Computed values

Formula & System & Method & Remark & Result \\
\hline
P42/nmc-phase Hf$_{0.5}$Zr$_{0.5}$O$_{2}$ whose cation sites are 6.25% Ba and whose O sites are 3.12% vacant, the vacancies compensating the dopant & Hf$_{15}$Zr$_{15}$Ba$_{2}$O$_{62}$ SQS supercell, one configuration, matched to the polar phase's (111) plane at +2% biaxial strain, own lowest-energy orientation & r2SCAN+rVV10 & the tetragonal cell is distorted, and is tetragonal only on average & volume/cation 34.94 Å3; average biaxial film stress σ$_{f}$ (compressive negative) 5.0 GPa \\
wurtzite AlN with In on 4.17% of the cation sites and La on 4.17% of the cation sites & stress-free, one quasi-random Al44In2La2N48 cell & r2SCAN+rVV10 & - & volume/cation 21.85 Å3; c/a ratio 1.602; internal parameter u averaged over the cell 0.3819 \\
h-BN-like AlN with 4.17% B substitution on the cation sublattice, layers constrained to be planar & +1% biaxial strain relative to the wurtzite phase's (0001) plane, one Al$_{46}$B$_{2}$N$_{48}$ SQS cell & r2SCAN+rVV10 & - & volume/cation 18.55 Å3; c/a ratio 1.420; average biaxial film stress σ$_{f}$ (compressive negative) -23.6 GPa \\
P42/nmc-phase Hf$_{0.5}$Zr$_{0.5}$O$_{2}$ whose cation sites are 6.25% Ca and whose O sites are 3.12% vacant, the vacancies compensating the dopant & Hf$_{15}$Zr$_{15}$Ca$_{2}$O$_{62}$ SQS supercell, one configuration, matched to the polar phase's (001) plane at +2% biaxial strain, own lowest-energy orientation & r2SCAN+rVV10 & the tetragonal cell is distorted, and is tetragonal only on average & volume/cation 34.77 Å3; average biaxial film stress σ$_{f}$ (compressive negative) 7.6 GPa \\